Simulation summary

crystal; space group; case; method; remark; formation energy [eV]
HfMnIr2; Fm-3m, no. 225; neutral manganese-on-iridium antisite defect (Mn_Ir), 32-atom cell, chemical potentials of the pure elements; MACE-MPA-0 (machine-learned potential); -; 1.18
LiLuNiSn; F-43m, no. 216; neutral oxygen at an interstitial site (O_i), 32-atom cell, chemical potentials of the pure elements; DFT-HSE06; doubtful: it includes the strain energy of another functional's geometry; -1.89
Pt2PdNi9; P4/mmm; neutral Pd vacancy, 48-atom cell, from the pure elements; PET-OMat-S (machine-learned potential); -; 1.68
AgRhF5; C2/c, no. 15; neutral vacant fluorine site (Va_F) (site 2 of 3), 28-atom cell, chemical potentials of the pure elements; r²SCAN+rVV10; doubtful: it includes the strain energy of another functional's geometry; 2.93
Hf5ZrC4N2; P3m1, no. 156; neutral vacant carbon site (Va_C) (site 3 of 4), 48-atom cell, chemical potentials of the pure elements; SCAN+rVV10; doubtful: it includes the strain energy of another functional's geometry; 2.00
Hf4Ru7Si6; Im-3m, no. 229; neutral vacant ruthenium site (Va_Ru) (6-fold site), 34-atom cell, chemical potentials of the pure elements; WC; doubtful: it includes the strain energy of another functional's geometry; 4.36
HgSnS; P-1; neutral S interstitial, 36-atom cell, from the pure elements; DFT-r2SCAN; doubtful: it includes the strain energy of another functional's geometry; 0.26
MgNi2In; P4/mmm, no. 123; neutral vacant nickel site (Va_Ni), 32-atom cell, chemical potentials of the pure elements; AM05; doubtful: it includes the strain energy of another functional's geometry; 0.32
half-Heusler MgCuSb; -; neutral copper interstitial (Cu_i), 24-atom cell, chemical potentials of the pure elements; DFT (LDA); doubtful: it includes the strain energy of another functional's geometry; 1.50
Rb2MnI6; Fm-3m; neutral I-on-Mn antisite, 36-atom cell, from the pure elements; PET-OMat-S (machine-learned potential); -; 2.25
Y2Pt3PdGa2; P3m1, no. 156; neutral vacant platinum site (Va_Pt) (next to 3 Ga, 4 Pt and 4 Y), 32-atom cell, chemical potentials of the pure elements; MACE-MPA-0 (machine-learned potential); -; 1.78
TaNi3; Pm-3n, no. 223; neutral vacant tantalum site (Va_Ta), in the nickel-rich limit, using a cell of 32 atoms; DFT-r2SCAN; -; 3.46
TaW3S7Se; Pm; neutral Cu interstitial, 24-atom cell, from the pure elements; HSE06+D3(BJ); doubtful: it includes the strain energy of another functional's geometry; -0.46
AgCuSbS4; Imma, no. 74; neutral antimony-on-copper antisite defect (Sb_Cu), 28-atom cell, chemical potentials of the pure elements; DFT-PBEsol; -; 0.13
YMnCo4; F-43m, no. 216; neutral cobalt-on-yttrium antisite defect (Co_Y), 24-atom cell, chemical potentials of the pure elements; r²SCAN+rVV10; -; 1.24
LaYSbO2; I4mm, no. 107; neutral vacant antimony site (Va_Sb), 25-atom cell, chemical potentials of the pure elements; DFT-PBEsol; doubtful: the cell's symmetry or starting geometry may have kept it from a lower structure; 1.18
La2Ir3PtSn4; P-4m2, no. 115; neutral platinum interstitial (Pt_i), 30-atom cell, chemical potentials of the pure elements; DFT-HSE06; doubtful: it includes the strain energy of another functional's geometry; 0.24
Sn5Ge8Si; Cm; neutral Ge vacancy (site 6 of 8), 42-atom cell, from the pure elements; DFT-r2SCAN; doubtful: it includes the strain energy of another functional's geometry; 1.58
Hf2TiNi4Ge4; Immm, no. 71; neutral vacant germanium site (Va_Ge) (9-fold site), 33-atom cell, chemical potentials of the pure elements; DFT-PBEsol; -; 2.63
BaPtGa; P213; neutral Ga vacancy, 24-atom cell, from the pure elements; DFT-r2SCAN; doubtful: it includes the strain energy of another functional's geometry; 2.18
Ta3TiC3Si; Cm, no. 8; neutral vacant tantalum site (Va_Ta) (site 3 of 3), 24-atom cell, chemical potentials of the pure elements; DFT-PBEsol; -; 4.40
TaRuNi4; F-43m; neutral Ru-on-Ta antisite, 24-atom cell, from the pure elements; DFT-PBEsol; -; 2.06
ScPdNi4; F-43m, no. 216; neutral palladium-on-nickel antisite defect (Pd_Ni), 24-atom cell, chemical potentials of the pure elements; DFT-r2SCAN; -; 0.05
Ti2Al5; I4/mmm, no. 139; neutral aluminum interstitial (Al_i), in the titanium-rich limit, using a cell of 35 atoms; DFT (LDA); doubtful: it includes the strain energy of another functional's geometry; 2.58